Computed values

Co$_2$Ge$_3$Te$_3$ (R-3) | HSE06 | computed VBM–CBM gap 0.80 eV
LiCaN (Pna2$_1$) | HSE06 | computed VBM–CBM gap 2.68 eV